| Compound | Space group | System | Theory | Remark | Result |
|---|---|---|---|---|---|
| Mg2CuAs2O8 | P-1 | - | SOGGA | - | largest spin moment on one atom 0.609 μB |
| niobium iron cobalt silicide Nb8FeCo7Si8 | P-4m2 | dopants far apart | PBEsol | doubtful | net spin moment of the cell 0.350 μB; largest spin moment on one atom 0.099 μB; interaction energy of the pair (negative for attraction) 0.002 eV |
| tetragonal Pb3O4 | - | substitutional Cd on the Pb site (3-fold site), on 1 of 12 sublattice sites | PBEsol | - | substitution energy 0.64 eV |
| ScRhGa5 intermetallic | P4/mmm | substitutional Ni on the Rh site, on 1 of 4 sublattice sites | HSE03 | - | density of states within about 0.4 eV of the Fermi level 0.260 states/eV per atom |
| Ta2Ru intermetallic | P-3m1 | - | LDA | - | density of states within about 0.4 eV of the Fermi level 0.552 states/eV per atom |
| MgSiO3 | Imm2 | substitutional F on the O site (site 1 of 4), on 1 of 18 sublattice sites | r2SCAN | - | lattice constant a 2.795 Å; lattice constant b 10.83 Å; lattice constant c 5.889 Å; mean distance from the doped site to its nearest neighbour 1.988 Å; change in volume per atom 3.800 % |
| WO3 | Pm-3m | Re substituting for W, 11.1% Re | PBE0 | doubtful | net spin moment of the cell 0.250 μB; largest spin moment on one atom 0.074 μB |
| Ge4Si5C3 | P3m1 | neutral Si vacancy (site 4 of 5), 48-atom cell | r2SCAN | - | density of states within about 0.4 eV of the Fermi level 0.126 states/eV per atom |